First-principles data

antiparallel bilayer of CdI2-type ZnCl2 midway between AbC AcB and AbC BaC stacking, atomic planes listed from the bottom, A/B/C for anions and a/b/c for cations by rev-vdW-DF2 (remark: not checked against measurements) -> total energy minus that of the AbC AcB-stacked structure 9.53 meV per unit cell, distance from the top atomic plane of the lower layer to the bottom atomic plane of the upper layer 3.162 angstrom
a bilayer of PtSSe (Se-Pt-S from the bottom) on ZrS2 in AbC BaC stacking, sites lettered from the bottom, anions in capitals, strained to a common lattice by r2SCAN+rVV10 (remark: not checked against measurements) -> total energy minus that of the AbC AcB-stacked structure 17.33 meV per unit cell, distance from the top atomic plane of the lower layer to the bottom atomic plane of the upper layer 3.151 angstrom, dipole potential step (upper vacuum relative to lower vacuum) -795.5 mV, rigid-layer shear (C) mode frequency 13.0 1/cm, interlayer breathing frequency ω_LB in the rigid-layer model 31.0 1/cm, 2D electron density lost by the bottom layer to the top layer 1.34 ×10¹² cm⁻²
CdI2-type ZnBr2 on ZrS2 in antiparallel AbC BaC stacking, stacking order: bottom → top, anions: uppercase, in-plane lattices: strained to match by HSE06-D3(BJ) on r2SCAN+rVV10 geometries (remark: not checked against measurements; sensitive to the layer spacing, which this method didn't relax) -> total energy minus that of the AbC AcB-stacked structure 11.91 meV per unit cell
antiparallel MgBr2 bilayer whose upper layer is translated by 5/12 of the long diagonal of the cell relative to AbC CbA stacking, sites lettered from the bottom, anions in capitals, AbC AcB is at 1/3 by r2SCAN+rVV10 (remark: not checked against measurements) -> total energy minus that of the AbC AcB-stacked structure 6.25 meV per unit cell, distance from the top atomic plane of the lower layer to the bottom atomic plane of the upper layer 3.354 angstrom, dipole potential step (upper vacuum relative to lower vacuum) -2.6 mV
vertically stacked bilayer of SnSSe over SnSe2 (SnSSe ordered Se-Sn-S from below) at the midway point between AbC AcB and AbC BaC stacking, stacking order: bottom → top, anions: uppercase, in-plane lattices: strained to match by optB86b-vdW (remark: not checked against measurements; sensitive to the choice of valence shells) -> total energy minus that of the AbC AcB-stacked structure 26.30 meV per unit cell, distance from the top atomic plane of the lower layer to the bottom atomic plane of the upper layer 3.114 angstrom
AbC CbA-stacked SnSSe/ZrSe2 heterobilayer with SnSSe on top, ordered S-Sn-Se from the bottom, stacking order: bottom → top, anions: uppercase, in-plane lattices: strained to match by rev-vdW-DF2 (remark: not checked against measurements; rough, as the gap is nearly or fully closed; sensitive to the choice of valence shells) -> total energy minus that of the AbC AcB-stacked structure 84.27 meV per unit cell, distance from the top atomic plane of the lower layer to the bottom atomic plane of the upper layer 3.599 angstrom
vertically stacked bilayer of PtSSe over HfS2 (PtSSe ordered S-Pt-Se from below) at the midway point between AbC AcB and AbC BaC stacking, stacking order: bottom → top, anions: uppercase, in-plane lattices: strained to match by r2SCAN+rVV10 (remark: not checked against measurements) -> total energy minus that of the AbC AcB-stacked structure 19.85 meV per unit cell, distance from the top atomic plane of the lower layer to the bottom atomic plane of the upper layer 3.122 angstrom, dipole potential step (upper vacuum relative to lower vacuum) 651.6 mV
an antiparallel bilayer of MgCl2 on PtSe2 in AbC BaC stacking, sites lettered from the bottom, anions in capitals, strained to a common lattice by r2SCAN+rVV10 (remark: not checked against measurements) -> total energy minus that of the AbC AcB-stacked structure -2.62 meV per unit cell, distance from the top atomic plane of the lower layer to the bottom atomic plane of the upper layer 3.212 angstrom, dipole potential step (upper vacuum relative to lower vacuum) 149.0 mV, rigid-layer shear (C) mode frequency 17.4 1/cm, interlayer breathing frequency ω_LB in the rigid-layer model 34.4 1/cm, 2D electron density lost by the bottom layer to the top layer -3.65 ×10¹² cm⁻²